First-principles data

a-Se-Si-Te-Ge (27 at.% Si, 23 at.% Te and 22 at.% Ge, balance Se) was studied in r2SCAN with HSE06's shift (remark: a learned potential made the glass; this method failed a lab check: Tauc gap, between like materials), where its calculated Tauc gap energy ET equals 1.10 eV.